formula & space group & case & theory & remark & result \\
\hline
SrCoTeO$_5$(010) surface & C2/c & t$_{film}$ = 9.4 Å & HISS & doubtful: it includes the strain energy of another functional's geometry & surface energy σ 1.84 J m-2 \\
ordered Al$_{0.5}$In$_{0.25}$Ga$_{0.25}$Te$_{0.5}$Se$_{0.5}$ & Pm & - & HSE06+D3 & - & volume per atom 29.3 Å3/atom \\